Simulation summary

Task: estimate the DFT (r2SCAN) result for a (40$\bar{1}$)-oriented Cu$_{2}$HfTe$_{3}$ surface (space group C2/m, no. 12) (top layer Te, then Cu).
Answer: surface energy σ 0.23 J m-2

Task: estimate the DFT (r2SCAN) result for a (10$\bar{1}$1)-oriented Ba$_{4}$Al$_{5}$ surface (space group P6$_{3}$/mmc, no. 194) (top layer Ba, then Al (out of 3 Al), Ba, Al, Al, Ba, 2 Al (out of 3 Al) and Ba).
Answer: surface energy σ 0.65 J m-2

Task: estimate the DFT (r2SCAN) result for a (010)-oriented HfZr$_{5}$C$_{6}$ surface (space group C2/m, no. 12) (top layer Zr$_{2}$C$_{2}$, then HfZrC$_{2}$).
Answer: surface energy σ 3.46 J m-2

Q: What does DFT (r2SCAN) give for a (100)-oriented AlSiP$_{3}$ surface (space group Pnma, no. 62) (top layer 3 P, then Al$_{2}$Si$_{2}$)?
A: The surface energy σ is 0.98 J m-2.